compound & symmetry & method & volume [Å^3/atom] \\
\hline
Ni$_2$CeLaO$_6$ & R32 & r2SCAN & 11.1 \\
BiIn$_2$Te & R$\bar{3}$m & LDA & 28.8 \\
Ga5NAs4 & I-4 & HSE06 & 20.0 \\
KICl & Cm & PBEsol & 39.4 \\